DFT results

## InGaZnO4 (amorphous, quench rate = 270 K/ps), O atom (neighbours Zn at 1.96 Å (which has 4 O), In at 2.10 Å (4 O), In at 2.24 Å (6 O), In at 2.37 Å (6 O)), quenched, defect-free, sample ID 6, 1 eV broadening applied, energy calibrant: measured ZnO peak
r2SCAN with half a core hole results
remark: such values missed their lab check; a learned potential made the glass
rising-edge energy at 0.25 Mb in the O K-edge absorption spectrum: 531.43 eV
O K-edge absorption centroid position in the 528–548 eV window: 538.23 eV
energy position of peak 1 of 2 in the O K-edge X-ray absorption near-edge structure: 534.7 eV
energy of the 2nd of 2 maxima in the oxygen K-edge X-ray absorption spectrum: 536.9 eV

## unpassivated surface of amorphous Al2O3, etch step COF2(g) → COF (on 1 Al and 1 O) + F (on 1 Al), with the surface's O-Al parted (COF2 breaking its C-F bond), 1.11 nm² surface cell
rev-vdW-DF2//r2SCAN+rVV10 results
remark: not checked against measurements; one patch of a glass that a learned potential made; the adsorbed state is a chemically bound adduct; the path starts from an adduct
ΔE_ads prior to reaction (< 0 when bound): -1.51 eV

## ScF3(100) surface at a six-coordinate site, ligand transfer F* + Al(CH3)3 → CH3* + AlF(CH3)2, which hands CH3 to a top Sc atom (originally bonded to 6 F), 1.62 nm² surface cell
HSE06-D3(BJ)//r2SCAN+rVV10 results
remark: r2SCAN+rVV10 missed its lab check on barriers; a higher saddle may lie on the way; a lower path may exist
intrinsic activation energy (relative to the adsorbed reactant): 0.60 eV
energy of the TS referenced to the separated reactants: -1.20 eV
E_TS − E_products(ads): 0.66 eV
overall activation barrier including product desorption (maximum energy increase from any state to a subsequent one): 2.36 eV

## transition state of the gas-phase abstraction Co(Me-amd)2 + CH3 → Co(CH3NC(CH3)NCH2)(Me-amd) + CH4, triplet path; Me-amd: N,N'-dimethylacetamidinate
ωB97X-D3(BJ) results
interatomic distance R(C-H) of the cleaving bond: 1.26 Å
order of the breaking carbon-hydrogen bond from Mayer analysis: 0.61
forming C–H bond length: 1.47 Å
Mayer's bond order for the nascent carbon-hydrogen bond: 0.42

## 3C-carborundum, Mo-for-Si substitution, 3C polytype, charge +1, spin 1/2, about D2d symmetry, nucleus: C with 4 Si at 1.87 to 1.89 Å, 4.77 Å from the atom with the most spin, mean of 8 alike
r2SCAN on HSE06 geometries results
remark: in a test radical the isotropic part was over 25% off the all-electron value
carbon-13 contact hyperfine coupling: 3.41 MHz
¹³C anisotropic hyperfine parameter b (A∥ = a + 2b): 0.41 MHz

## substitutional nitrogen (N_O) near the interface in an amorphous HfO2-on-In3GaZn2O8 stack, both layers amorphous, 2.6 Å into the a-In3GaZn2O8 from interface 1
HISS results
remark: one site in one model; a metastable level in HSE06; the glass itself may hold the carrier; includes a wider rearrangement of the stack; its depth differs with its charge; the same calculation in HSE06 missed its lab check
E_t − E_v (+4/+3), a-In3GaZn2O8: 2.65 eV
E_t − E_v (+3/+2), a-In3GaZn2O8: 2.64 eV

## the transition state of the gas-phase ligand exchange Ru(CH3)Cp(CO)2 + Al(CH3)3 → Ru(CH3)2(CO)2 + Al(CH3)2Cp, singlet path, step 1 of 2
ωB97X-D3(BJ) results
magnitude of ν_imag: 136 cm⁻¹
Σq_Hirshfeld (atoms of reactant 1): 0.22 e

## the reaction 5 W(s) + W(CH3)6(g) → 6 WC(s) + 9 H2(g)
RPBE//rev-vdW-DF2 results
remark: this method missed its lab check, putting depositions too far uphill
electronic energy of reaction: -1.57 eV
free energy change of the reaction at 200 °C, 1 bar of each gas: -7.30 eV
free energy change of the reaction at 300 °C, 1 bar of each gas: -8.13 eV
free energy change of the reaction at 400 °C, 1 bar of each gas: -8.98 eV

## OH/NH-terminated β-Si3N4(0001) (6.0 OH nm⁻², 6.0 NH nm⁻²), band of the O-H stretch of hydrogen-bonded OH bonded to Si (3 modes per cell) at the reacting site before the step O-H* + HfCl4 → O-HfCl3* + HCl, cell area 1.5 nm²
DFT (PBEsol) results
remark: such values missed their lab check in r2SCAN+rVV10
mean harmonic wavenumber weighted by IR intensity: 3276 cm⁻¹

## m-WO3(001), clean before modification, with 3.7 O nm⁻² converted to 2 Br each, 1.08 nm² surface cell
r2SCAN+rVV10 results
remark: from a provisional projection
average ICOHP of the Br-W bonds for added Br coordinated to 1 W: -4.44 eV
average covalent bond order ICOBI between Br and W for newly added Br bonded to 1 W: 0.87

## α-cristobalite SiO2(101) with 4.9 Q³ silanols/nm², C atom (in C6H18SbSi2Zn; bonded to 3 H and Si; one of 6 alike) of the adsorbed product of the step O-ZnCl* + Sb(SiMe3)3 → O-Zn(Sb(SiMe3)2)* + SiMe3Cl (earlier: ZnCl2 binds at O-H and loses Cl as HCl), surface concentration Γ = 0.61 nm⁻²
PBEsol ΔSCF on r2SCAN+rVV10 geometries results
remark: its lab check passed, but had no case like this; the product may have lower forms; less sure, as electrons probably drifted into a level that the hole pulls down
E_B(C 1s) (adsorbate-free surface E_vac = 0, calibrated to one experimental line): 289.68 eV

## amorphous In-Ga mixed oxide with a molar In-to-Ga ratio of 1:2, Ga atom (bonded to 5 O at 1.86 to 2.14 Å), undefected host, quenched structure no. 5
r2SCAN meta-GGA results
remark: such values missed their lab check; a learned potential made the glass; the sign means little, as η is near 1
⁷¹Ga quadrupole coupling constant (C_Q): 20.6 MHz
quadrupolar asymmetry parameter η_Q: 0.92

## the aqueous cleavage of the Si-N bond of SiF3-NHSiH3 (a cluster model of silicon nitride) by HF, 6 further explicit waters, etchant at 1 mol/L, associative path
r2SCAN-D4/SMD//B3LYP-D4 results
remark: this method missed its lab check; the change with temperature is unreliable; ωB97M-V's Si-N barriers are far below those from measured etch rates
decadic logarithm of the Eyring–Polanyi rate per bond in s⁻¹ at 80 °C with etchant at 1 mol dm⁻³: 6.9

## amorphous In-Zn mixed oxide with a molar In-to-Zn ratio of 5:1, hydroxyl's O at interstitial H (charge +1)
LAK ΔSCF on r2SCAN geometries results
remark: a learned potential made the glass; some sites include a lasting rearrangement of the glass
1σ spread of the O 1s core-level binding-energy shift over 28 sites: 0.33 eV

## HfSiO4 (I41/amd), S migration by the vacancy mechanism, path: the lowest for long-range travel, on O's site, paired with a vacancy of O, charge 0
r2SCAN meta-GGA results
remark: not checked against measurements
lowest eigenvalue of the saddle-point elastic dipole tensor relative to the orientation-averaged ground state (positive for lattice expansion): -9.3 eV
intermediate principal component of the activation elastic dipole, saddle point minus orientation-averaged ground state (positive if it expands the crystal): -1.0 eV
highest principal value of the activation elastic dipole tensor (saddle point minus orientation-averaged ground state, positive for expansion): 24.3 eV

## Pt segregant at the Ti-terminated Ru(0001)/TiN(111) coincidence interface, substituting for Ru 1.2 Å from the interface plane, one solute atom per 1.01 nm², matched at 16:13 surface cells, rotated by 13.9°, TiN strained by 0.3% and 0.3%
r2SCAN meta-GGA results
remark: not checked against measurements; an idealized interface, with no sites tried inside the TiN
E_seg relative to a substitutional site in bulk Ru (negative if bound): -0.49 eV

## decomposition of surface-bound MoOCl3 to surface-bound MoCl3 and O on Mo(110) with 10.7 coadsorbed H atoms per nm², surface cell area 1.12 nm²
rev-vdW-DF2 results
remark: this method missed its lab check on clean surfaces' barriers; it may split as it lands
E_a from the adsorbed reactant: 0.38 eV

## the reaction CH3CH(CH3)OH* → CH3CH(CH2)OH* + H* on Ir(111) precovered with 1.9 (EtCp) per nm², 1.61 nm² cell
harmonic transition-state theory on r2SCAN+rVV10//rev-vdW-DF2 results
remark: the same calculation in rev-vdW-DF2 missed its lab check on clean surfaces' barriers; may be too fast, as any rise to the separated fragments isn't counted
log10 of the forward rate constant in s⁻¹ at 200 °C: 5.1
log10 of the forward rate constant in s⁻¹ at 300 °C: 6.3
log10 of the forward rate constant in s⁻¹ at 400 °C: 7.1

## silicon carbodiimide nitride (Si2CN4) (Aea2), Pt-for-Si substitution
r2SCAN with HSE06 band edges results
remark: not converged with the cell's size; spin-orbit coupling matters here, and is left out; less sure for a partly filled d or f shell; a charge may not be stable; the carriers may be the host's own; the host's gap may be too narrow
(+2/+1) double donor level above the valence band: 0.06 eV
(+2/+1) double donor level below the conduction band: 5.72 eV

## the gas-phase reaction Ru(cyclo[CHCHCHCHN])(EtCp) + Si(O)(OSiH3)3 → Ru(cyclo[C(CHCH3)CHCHCHCH])(cyclo[CHCHCHCHN]) + Si(OH)(OSiH3)3, second reactant: a molecular model of a non-bridging oxygen, which is an Si-O radical; surface modeled: silica
PW6B95-D3(BJ)//ωB97X-D3(BJ) results
remark: not checked against measurements
ΔH_rxn at 298 K: -128.8 kJ mol⁻¹

## vanadium aluminium carbide (V2AlC) (P63/mmc), one O atom captured by the C monovacancy, O adjacent to 6 V
PBEsol on rescaled r2SCAN geometries results
remark: not checked against measurements
interstitial O–vacancy binding energy without zero-point correction (positive = attractive): 1.50 eV
zero-point-corrected vacancy binding energy E_bind of interstitial O (ZPE from r2SCAN, positive when binding is favorable): 1.50 eV

## the reaction Rh(C2H4)2(acac)* → Rh(CH3C(O)CHC(CH2)O)(C2H4)2* + H* on Rh(211) precovered with 5.6 CH3 per nm², 1.78 nm² cell, acac: acetylacetonate
RPBE//rev-vdW-DF2 results
remark: it binds differently on the clean surface
transition-state energy relative to that on the clean surface, both referenced to the gas phase: 3.43 eV

## the aqueous cleavage of the Si-H bond of Si(OH)3-H by acid hydrolysis with H3O⁺, 3 further explicit waters, etchant at 1 mol/L, associative path
ωB97M-V/C-PCM//B3LYP-D4 results
remark: this method missed its lab check; in ωB97M-V/SMD it lies below a neighboring minimum, so is no barrier from that side; a structure keeps a stray imaginary mode; probably too high, as the hydronium must stay beside the bond
ΔG‡(TS2, H transfer) measured from the separated reactants at 25 °C: 65.1 kJ mol⁻¹

## product adduct in the gas-phase ligand-exchange reaction of BBr2CH3 with Al(CH3)3 to give BBr(CH3)2 and Al(CH3)2Br, spin-zero state
PW6B95-D3(BJ)//ωB97X-D3(BJ) results
remark: not checked against measurements
enthalpy change from the free reactants at 298 K: -166.4 kJ mol⁻¹